Simulation summary

two-atom system of uncharged H and Pb in free space, lowest state found, head-on (180° c.m. scattering), c.m. energies by scalar-relativistic CCSD(T) (remark: not checked against measurements; lacks spin-orbit coupling, which matters here) → distance of closest approach (at 1 eV) 1.277 Å, distance of closest approach (at 3 eV) 1.190 Å, distance of closest approach (at 10 eV) 1.017 Å, distance of closest approach (at 30 eV) 0.804 Å, distance of closest approach (at 100 eV) 0.567 Å
an isolated pair of neutral Se and Tl atoms, lowest electronic state found, head-on collision, by centre-of-mass energy by scalar-relativistic r2SCAN (remark: not checked against measurements) → distance of closest approach (at 300 eV) 0.947 Å, distance of closest approach (at 1000 eV) 0.702 Å, distance of closest approach (at 3000 eV) 0.514 Å
two-atom system of uncharged Nb and I in free space, lowest state found, head-on (180° c.m. scattering), c.m. energies by scalar-relativistic ωB97M-V (remark: not checked against measurements) → distance of closest approach (at 1000 eV) 0.708 Å, distance of closest approach (at 3000 eV) 0.506 Å
two-atom system of uncharged Be and Cs in free space, lowest state found, head-on (180° c.m. scattering), c.m. energies by scalar-relativistic PBE0 (remark: not checked against measurements) → distance of closest approach (at 1 eV) 2.388 Å, distance of closest approach (at 3 eV) 1.986 Å, distance of closest approach (at 10 eV) 1.519 Å, distance of closest approach (at 30 eV) 1.202 Å, distance of closest approach (at 100 eV) 0.862 Å, distance of closest approach (at 300 eV) 0.607 Å